Calculated properties

r²SCAN gives KSc4GeS4 (R-3m) a γ (most stable face and termination) of 0.56 J m-2 and a work function Φ for the most stable facet and termination of 2.15 eV. r²SCAN gives a (112)-oriented Ho3Ga8 surface (Immm, No. 71) an E_surf of 0.94 J m-2. r²SCAN gives UTaC2 (R-3m, No. 166) a shear modulus μ of 153 GPa and a Young's modulus of elasticity of 375 GPa. r²SCAN gives CuAu2Zn2Ga (P-3m1, No. 164) an atomic volume of 15.0 Å^3/atom.